DFT results

the cubic RhIr3 (111) surface (space group Pm-3m) (thickness t = 13.2 Å) was studied in r2SCAN+SOC, where its work function φ equals 5.4 eV.
Within LDA, the (100) surface of RhCo (space group I41/amd) (3.6 Å film) is found to have a work function φ of 4.8 eV.